With r2SCAN+SOC, we obtain for Cu$_{5}$W (P$\bar{6}$2m) (on the lattice of WRu5) a density of states within about 0.2 eV of the Fermi level of 0.410 states/eV per atom.

Calculations on Cu$_{2}$O$_{2}$Sr (I4$_{1}$/amd) with rigid-ion Morse (force field) (remark: doubtful: it relaxed to a cell whose proportions differ from the given one's by over 8%; without LO-TO splitting) yield a top optical phonon of 674 cm-1.

Calculations on CuOSeY (P4/nmm) (at 2.5 GPa) with N12 yield a calculated smallest direct gap of 1.547 eV. As measured, CuOSeY (P4/nmm) at ambient pressure has an optical gap of 2.58 eV (polycrystal, bulk sample).

Calculations on Mg2CdZnTe4 (R3m) with MS0 yield a hole mass (harmonic mean over directions) of 0.322 m_e.

Calculations on tellurium dioxide (C2) (+1.5% biaxial strain in the (100) plane) with DFT (r2SCAN) yield a static permittivity of 17.6. Measurements on unstrained TeO2 (P41212) find a static permittivity of 23.4 (single crystal, 298 K).

Calculations on Sc4AsP2Te (Cmmm) with MACE-MPA-0 (machine-learned potential) yield a volume of 20.9 Å³/atom.

With DFT-PBEsol, we obtain for CaIn$_{2}$Te$_{4}$ (I$\bar{4}$) an energy of formation of -0.57 eV/atom.

With rVV10, we obtain for Nb$_{4}$S$_{5}$Se$_{3}$ (Cm) (remark: without LO-TO splitting) a top optical phonon of 355 cm-1.

Calculations on Ta2AuMg (P4/mmm) with rSCAN yield a calculated band gap of 0.00 eV.

With TASK, we obtain for Ga$_{3}$NP$_{2}$ (Pmm2) a calculated smallest direct gap of 0.243 eV.

Calculations on HgSe$_{3}$Zn$_{2}$ (I2$_{1}$2$_{1}$2$_{1}$) with DFT-PBEsol (remark: without LO-TO splitting) yield a top optical phonon of 222 cm-1.

With r2SCAN+D3(BJ)-ATM, we obtain for Rb$_{2}$S$_{4}$ScY (P2/m) a lowest optical phonon at the zone centre (negative if imaginary) of 66.62 cm⁻¹, a mean electronic relative permittivity of 4.784 and a long-wavelength refractive index (mean over directions) of 2.187.